crystal, case, functional, remark, result
a-In-Ga-O (In:Ga = 1:2) containing an H_i defect, "180-atom model no. 7, EF = E_CBM, chemical potential from ½H₂", DFT (r2SCAN), a learned potential made the glass; not checked against measurements, "formation energy at the most stable site (charge +1) -1.00 eV; formation energy at the most stable site (charge -1, counting only the hydride at -1) 0.66 eV; formation energy at the most stable site (charge -1, as a hydroxyl beside two trapped electrons) 0.39 eV"
a-In-Zn-O (In:Zn = 1:1) containing an H_i defect, "162-atom model no. 5, EF = E_CBM, chemical potential from ½H₂", DFT (r2SCAN), a learned potential made the glass; not checked against measurements, "formation energy at the most stable site (charge +1) -1.61 eV; formation energy at the most stable site (charge -1, counting only the hydride at -1) 0.82 eV"
"V_O defect in amorphous In-Zn oxide, In/Zn = 2/1", "168-atom model no. 3, EF = E_CBM, chemical potential from ½O₂", DFT (r2SCAN), a learned potential made the glass; not checked against measurements; corrected for the glass's own relaxation, formation energy at the most stable site (charge +2) 1.09 eV
"O-site vacancy in amorphous quaternary In–Ga–Zn–O, In:Ga:Zn = 1:3:2", "168-atom model no. 8, EF = E_CBM, chemical potential from ½O₂", HSE06 (relaxed in HSE06), a learned potential made the glass; not checked against measurements, formation energy at the most stable site (charge +2) 2.77 eV; formation energy at the most stable site (charge 0) 2.86 eV
an O vacancy in amorphous In-Ga-Zn oxide (In:Ga:Zn = 2:1:3), "162-atom sample no. 2, Fermi level at the conduction band minimum, against ½O2", HISS, a learned potential made the glass; not checked against measurements, formation energy at the most stable site (charge +2) 2.83 eV; formation energy at the most stable site (charge 0) 2.91 eV
"H_i defect in amorphous In-Ga-Zn oxide, cation ratio In:Ga:Zn = 4:1:1", "174-atom model no. 6, EF = E_CBM, chemical potential from ½H₂", HISS, a learned potential made the glass; not checked against measurements; includes a lasting rearrangement of the glass, "formation energy at the most stable site (charge -1, as a hydroxyl beside two trapped electrons) -1.01 eV"
"H interstitial defect in amorphous InGaZnO₄, cooling rate = 3 K/ps", "168-atom model no. 3, EF = E_CBM, chemical potential from ½H₂", hybrid DFT (HSE06), a learned potential made the glass; not checked against measurements, "formation energy at the most stable site (charge +1) -0.83 eV; formation energy at the most stable site (charge -1, counting only the hydride at -1) 0.97 eV; formation energy at the most stable site (charge -1, as a hydroxyl beside two trapped electrons) 0.27 eV"
an O vacancy in amorphous Ga-Zn oxide (Ga:Zn = 1:2), "156-atom sample no. 1, Fermi level at the conduction band minimum, against ½O2", hybrid DFT (HSE06), a learned potential made the glass; not checked against measurements, formation energy at the most stable site (charge +2) 2.97 eV; formation energy at the most stable site (charge 0) 2.74 eV
"H_i defect in amorphous In-Ga-Zn oxide, cation ratio In:Ga:Zn = 1:3:6", "154-atom model no. 5, EF = E_CBM, chemical potential from ½H₂", HSE06 (relaxed in HSE06), a learned potential made the glass; not checked against measurements, "formation energy at the most stable site (charge +1) -0.82 eV; formation energy at the most stable site (charge -1, counting only the hydride at -1) 0.51 eV"
"H_i defect in amorphous In-Ga-Zn oxide, cation ratio In:Ga:Zn = 1:2:1", "171-atom model no. 5, EF = E_CBM, chemical potential from ½H₂", DD-PBE0, a learned potential made the glass; not checked against measurements; includes a lasting rearrangement of the glass, "formation energy at the most stable site (charge -1, as a hydroxyl beside two trapped electrons) -0.98 eV"
"V_O defect in amorphous Ga-Zn oxide, Ga/Zn = 5/1", "174-atom model no. 8, EF = E_CBM, chemical potential from ½O₂", DD-PBE0, a learned potential made the glass; not checked against measurements, formation energy at the most stable site (charge +2) 4.50 eV; formation energy at the most stable site (charge 0) 3.05 eV
an O vacancy in amorphous Ga-Zn oxide (Ga:Zn = 2:1), "168-atom sample no. 3, Fermi level at the conduction band minimum, against ½O2", HISS, a learned potential made the glass; not checked against measurements, formation energy at the most stable site (charge +2) 4.12 eV; formation energy at the most stable site (charge 0) 3.36 eV
interstitial H in amorphous Ga2O3, "180-atom sample no. 7, Fermi level at the conduction band minimum, against ½H2", DFT (r2SCAN), a learned potential made the glass; not checked against measurements; includes a lasting rearrangement of the glass, "formation energy at the most stable site (charge -1, as a hydroxyl beside two trapped electrons) -0.24 eV"
"O-site vacancy in amorphous quaternary In–Ga–Zn–O, In:Ga:Zn = 2:1:1", "171-atom model no. 1, EF = E_CBM, chemical potential from ½O₂", HISS, a learned potential made the glass; not checked against measurements; corrected for the glass's own relaxation, formation energy at the most stable site (charge +2) 3.19 eV
"H_i defect in amorphous In-Ga-Zn oxide, cation ratio In:Ga:Zn = 2:3:1", "174-atom model no. 8, EF = E_CBM, chemical potential from ½H₂", DFT (r2SCAN), a learned potential made the glass; not checked against measurements, "formation energy at the most stable site (charge +1) -1.09 eV; formation energy at the most stable site (charge -1, counting only the hydride at -1) 0.67 eV; formation energy at the most stable site (charge -1, as a hydroxyl beside two trapped electrons) 0.19 eV"
"H_i defect in amorphous In-Ga-Zn oxide, cation ratio In:Ga:Zn = 10:1:1", "177-atom model no. 2, EF = E_CBM, chemical potential from ½H₂", DFT (r2SCAN), a learned potential made the glass; not checked against measurements, "formation energy at the most stable site (charge +1) -1.74 eV; formation energy at the most stable site (charge -1, counting only the hydride at -1) 1.02 eV"
"H_i defect in amorphous In-Ga-Zn oxide, cation ratio In:Ga:Zn = 5:1:3", "168-atom model no. 3, EF = E_CBM, chemical potential from ½H₂", DD-PBE0, a learned potential made the glass; not checked against measurements, "formation energy at the most stable site (charge +1) -1.10 eV; formation energy at the most stable site (charge -1, counting only the hydride at -1) 0.89 eV"
"O-site vacancy in amorphous quaternary In–Ga–Zn–O, In:Ga:Zn = 2:1:2", "161-atom model no. 5, EF = E_CBM, chemical potential from ½O₂", hybrid DFT (HSE06), a learned potential made the glass; not checked against measurements, formation energy at the most stable site (charge 0) 2.37 eV
"H_i defect in amorphous In-Ga-Zn oxide, cation ratio In:Ga:Zn = 5:1:6", "162-atom model no. 5, EF = E_CBM, chemical potential from ½H₂", DFT (r2SCAN), a learned potential made the glass; not checked against measurements; the trap may ionise in a larger cell, "formation energy at the most stable site (charge -1, as a hydroxyl beside two trapped electrons) 0.28 eV"
"H_i defect in amorphous In-Ga-Zn oxide, cation ratio In:Ga:Zn = 1:1:2", "162-atom model no. 2, EF = E_CBM, chemical potential from ½H₂", HSE06 (relaxed in HSE06), a learned potential made the glass; not checked against measurements; includes a lasting rearrangement of the glass, "formation energy at the most stable site (charge -1, as a hydroxyl beside two trapped electrons) -0.57 eV"
"H_i defect in amorphous In-Ga-Zn oxide, cation ratio In:Ga:Zn = 4:2:3", "168-atom model no. 1, EF = E_CBM, chemical potential from ½H₂", DD-PBE0, a learned potential made the glass; not checked against measurements, "formation energy at the most stable site (charge +1) -0.92 eV; formation energy at the most stable site (charge -1, counting only the hydride at -1) 0.56 eV; formation energy at the most stable site (charge -1, as a hydroxyl beside two trapped electrons) 0.47 eV"
"O-site vacancy in amorphous quaternary In–Ga–Zn–O, In:Ga:Zn = 3:1:1", "168-atom model no. 1, EF = E_CBM, chemical potential from ½O₂", hybrid DFT (HSE06), a learned potential made the glass; not checked against measurements, formation energy at the most stable site (charge +2) 1.64 eV; formation energy at the most stable site (charge 0) 2.53 eV
a-In₂O₃:H_i, "180-atom model no. 5, EF = E_CBM, chemical potential from ½H₂", HSE06 (relaxed in HSE06), a learned potential made the glass; not checked against measurements, "formation energy at the most stable site (charge +1) -1.60 eV; formation energy at the most stable site (charge -1, counting only the hydride at -1) 1.09 eV; formation energy at the most stable site (charge -1, as a hydroxyl beside two trapped electrons) 0.26 eV"
a-In-Ga-O (In:Ga = 3:1) containing an H_i defect, "averaged across samples, EF at the CBM, relative to half the H₂ energy", hybrid DFT (HSE06), a learned potential made the glass; not checked against measurements, "formation energy at the most stable site (charge +1) -1.34 eV; formation energy at the most stable site (charge -1, counting only the hydride at -1) 1.04 eV"
interstitial H in amorphous In-Zn oxide (In:Zn = 1:5), "150-atom sample no. 1, Fermi level at the conduction band minimum, against ½H2", HSE06 (relaxed in HSE06), a learned potential made the glass; not checked against measurements, "formation energy at the most stable site (charge +1) -1.19 eV; formation energy at the most stable site (charge -1, counting only the hydride at -1) 0.79 eV; formation energy at the most stable site (charge -1, as a hydroxyl beside two trapped electrons) 0.18 eV"
"V_O defect in amorphous In-Ga oxide, In/Ga = 1/1", "180-atom model no. 4, EF = E_CBM, chemical potential from ½O₂", HISS, a learned potential made the glass; not checked against measurements; corrected for the glass's own relaxation, formation energy at the most stable site (charge +2) 3.41 eV
interstitial H in amorphous In-Ga-Zn oxide (In:Ga:Zn = 1:4:1), "174-atom sample no. 1, Fermi level at the conduction band minimum, against ½H2", HSE06 (relaxed in HSE06), a learned potential made the glass; not checked against measurements, "formation energy at the most stable site (charge +1) -0.60 eV; formation energy at the most stable site (charge -1, counting only the hydride at -1) -0.08 eV"
an O vacancy in amorphous In-Ga oxide (In:Ga = 2:1), "180-atom sample no. 7, Fermi level at the conduction band minimum, against ½O2", HSE06 (relaxed in HSE06), a learned potential made the glass; not checked against measurements, formation energy at the most stable site (charge +2) 1.45 eV; formation energy at the most stable site (charge 0) 2.42 eV
a-Ga-Zn-O (Ga:Zn = 1:5) containing an H_i defect, "150-atom model no. 5, EF = E_CBM, chemical potential from ½H₂", DD-PBE0, a learned potential made the glass; not checked against measurements, "formation energy at the most stable site (charge +1) -0.38 eV; formation energy at the most stable site (charge -1, counting only the hydride at -1) 0.05 eV"
"V_O defect in amorphous In-Zn oxide, In/Zn = 1/2", "156-atom model no. 2, EF = E_CBM, chemical potential from ½O₂", DFT (r2SCAN), a learned potential made the glass; not checked against measurements; corrected for the glass's own relaxation, formation energy at the most stable site (charge +2) 1.31 eV; formation energy at the most stable site (charge 0) 2.60 eV
a-Ga-Zn-O (Ga:Zn = 1:1) containing an H_i defect, "averaged across samples, EF at the CBM, relative to half the H₂ energy", hybrid DFT (HSE06), a learned potential made the glass; not checked against measurements, "formation energy at the most stable site (charge +1) -0.42 eV; formation energy at the most stable site (charge -1, counting only the hydride at -1) 0.05 eV"
"V_O defect in amorphous In-Zn oxide, In/Zn = 5/1", "174-atom model no. 5, EF = E_CBM, chemical potential from ½O₂", DFT (r2SCAN), a learned potential made the glass; not checked against measurements; corrected for the glass's own relaxation, formation energy at the most stable site (charge +2) 1.10 eV